Simulation summary

Q: What does DFT (PBE) give for an Y-for-Zr substitution in monoclinic ZrO2 (space group No. 14) (substituted fraction x = 1/8)?
A: The unit cell dimension a is 5.272 angstrom, the b lattice parameter is 5.263 angstrom, the c is 5.393 angstrom, the average nearest-neighbor distance at the 7-coordinate dopant site is 2.290 angstrom and the ΔV/V (per-atom volumes) is 2.195 %.